First-principles data

## bare β-Si3N4(0001), Si atom (in C3H8Si; bonded to 3 C, and to N of the surface) of reacted SiMe3Cl (split into C3H8Si (on N and Si), H (on N) and Cl (on Si)), coverage 0.67 per nm²
PBEsol ΔSCF on r2SCAN+rVV10 geometries results
remark: its lab check passed, but had no case like this; the surface is metastable, as it has a lower form; other products may be lower
Si 2p3/2 BE (vs. E<sub>vac</sub> of the adsorbate-free surface, one-point calibration to experiment): 106.13 eV
Si 2p3/2 chemical shift referenced to the substrate's own Si 2p3/2 line: -0.59 eV

## adlayer of RhCp on Rh(211), 1.78 nm² of surface per periodic cell
rev-vdW-DF2 results
remark: a forced packing, past saturation
surface work function at 5.1 adsorbates/nm²: 4.13 eV
Δq<sub>Bader</sub> per adsorbate (mean, negative for electron gain) at 5.1 nm⁻²: -0.06 e

## wurtzite CdS, point defect Fe<sub>i</sub>, Δμ<sub>i</sub> = 0 for all elements, relative to the elemental phases
DFT-HSE06 results
remark: a lower state may be missing; a hybrid suits this metal reservoir poorly; not checked against measurements
formation energy (E<sub>F</sub> = E<sub>g</sub>/2): 0.60 eV
equilibrium charge state for a mid-gap Fermi level: 2 e
charge-state +2 formation energy (E<sub>F</sub> at the VB maximum): -1.63 eV
charge-state +1 formation energy (E<sub>F</sub> at the VB maximum): -0.11 eV

## a single Ir adatom on Ru(0001) under 3% of biaxial tension
transition-state theory on PBEsol with r2SCAN+rVV10's prefactor results
remark: not checked against measurements
single-path hopping rate in the most favorable direction at 25 °C: 3.2 s⁻¹
single-path hopping rate in the most favorable direction at 100 °C: 800 s⁻¹
single-path hopping rate in the most favorable direction at 250 °C: 430000 s⁻¹
single-path hopping rate in the most favorable direction at 400 °C: 1.4e+07 s⁻¹

## amorphous HfO<sub>2</sub> with 6.7×10¹⁴ OH/cm², reaction O-H* + Hf(MeCp)2Me(OMe) → O-Hf(MeCp)2(OMe)* + CH4 (Hf(MeCp)2Me(OMe) = methoxo(methyl)bis(methylcyclopentadienyl)hafnium) at a full inhibitor layer of butylphosphonic acid (bound by BuPO3H2 + OH* → PC4H10O3* + H2O; 3.3 per nm²), less one molecule per cell,, cell footprint 1.19 nm²
rev-vdW-DF2//r2SCAN+rVV10 results
remark: not checked against measurements; an unconfirmed saddle; one patch of a glass that a learned potential made
transition-state energy relative to the separated reactants: -0.15 eV
activation barrier from the adsorbed state: 0.89 eV
ΔE‡ shift of the TS level by the inhibitor (inhibited − uninhibited, best site on each): 0.25 eV

## layered hexagonal GaN alloyed with Sc (41.7% of the cation sublattice), flat layers imposed, Ga<sub>28</sub>Sc<sub>20</sub>N<sub>48</sub> SQS supercell, one configuration, coherent with wurtzite (0001) at -2% biaxial strain
r2SCAN+rVV10 results
effective coordination of Ga atoms: 3.1
average bond length l<sub>av</sub> of Ga: 1.840 Å
effective coordination of Sc atoms: 3.8
average bond length l<sub>av</sub> of Sc: 2.013 Å
effective coordination of N atoms: 3.1
average bond length l<sub>av</sub> of N: 1.894 Å

## WCl<sub>6</sub> on a distorted clean cubic TaN(100) surface, coverage 0.65 per nm², reacted: split into WCl3 (on N and Ta) and 3 × Cl (on Ta), 3 W-Cl bonds opened
r2SCAN+rVV10 results
remark: this method missed its lab check; the thin slab distorts; the surface is metastable, as it has a lower form; other products may be lower
reactive chemisorption energy, gas-phase reference (negative = exothermic): -8.53 eV

## amorphous TiO<sub>2</sub> with 4.1×10¹⁴ OH/cm², tetrakis(dimethylamido)titanium adsorbed on a full inhibitor layer of aniline (bound by aniline + OH* → C6H6N* + H2O; 2.7 per nm²), less one molecule per cell,, cell footprint 1.46 nm²
HSE06-D3(BJ)//r2SCAN+rVV10 results
remark: not checked against measurements; one patch of a glass that a learned potential made
molecular adsorption energy (negative if bound): -1.54 eV

## (111)-oriented CoSi<sub>2</sub> with a bare surface ending in the atomic planes Si, Co, Si, O atom (bonded to H and C, and to Si of the surface) of intact adsorbed CF3COOH, adsorbed at an areal density of 0.91/nm²
r2SCAN on r2SCAN+rVV10 geometries results
remark: at best metastable, as a reacted form is lower
net Bader charge of the oxygen atom in the ground state: -1.25 e
Bader charge of O with the core hole (hole charge included): -0.81 e
extra electrons in the adsorbate's Bader volumes with the core hole relative to the ground state (overestimate of charge transfer): 0.45

## amorphous ternary oxide containing gallium and zinc in a mole ratio of 1 to 2, Ga atom (neighbours O at 1.81, 1.81 and 1.92 Å; nearest metal Zn at 2.55 Å; 3.02 Å from the defect) with the most spin in its sphere at an O vacancy holding one H (charge 0; as H on metal; the missing O was bonded to 2 Ga and 1 Zn; nearest metals Zn at 1.6 Å, Ga at 1.8 Å, Zn at 3.0 Å, Ga at 3.0 Å and Zn at 3.4 Å)
LAK on r2SCAN geometries results
remark: not checked against measurements; a learned potential made the glass; the isotropic part lacks core polarization; this form is never the stable one in HSE06
a<sub>iso</sub> for ⁶⁹Ga: 1093 MHz
smallest-magnitude principal value of the ⁶⁹Ga hyperfine tensor: 1017 MHz
⁶⁹Ga hyperfine principal value (intermediate in magnitude): 1024 MHz
principal ⁶⁹Ga HFCC (largest in magnitude): 1238 MHz

## shorted capacitor of polar (Pca21) Hf0.5Zr0.5O2 (001) on Ti-ended TiN(111) and under W(110), 8 cation planes thick, ordered alloy, rock-salt TiN and bcc W strained to fit the film, abrupt single-domain model, polarization counted from cubic fluorite, polarized away from the top interface
LDA on r2SCAN+rVV10 geometries results
remark: the same calculation in HSE06 missed its lab check; the film became distorted at an interface
electron injection barrier at the electrode from which the polarization points away: 1.06 eV
electron injection barrier at the electrode to which the polarization points: 0.38 eV
Schottky barrier for holes Φ<sub>Bp</sub> (P away from the contact): 2.88 eV
E<sub>F</sub> − E<sub>V</sub> at the interface that the polarisation points towards: 3.57 eV

## nitrogen substituted on the oxygen site at the 180° domain wall on (110) in ferroelectric Pca2_1 Hf<sub>0.5</sub>Zr<sub>0.5</sub>O<sub>2</sub>, with the tetragonal pattern reversed and the polar layers in register, cations ordered in planes that alternate along c, charge -1, defect at (0.25, 0.75, 0.25) of the non-polar parent's cell, 3-fold O site, one defect per 74 Å² of wall, wall moving with oxygen crossing the cation plane
r2SCAN on r2SCAN+rVV10 geometries results
remark: not checked against measurements; depends on the cell's width; uncorrected for its images' field, which can attract the wall
energy barrier for the domain wall to step through the defect in the easier direction: 0.237 eV
domain-wall step barrier through the defect, harder direction: 0.362 eV
overall DW propagation barrier across the defect site (easier direction): 0.387 eV
ΔE<sub>barrier</sub> for the DW to pass the defect, overall, harder direction: 0.388 eV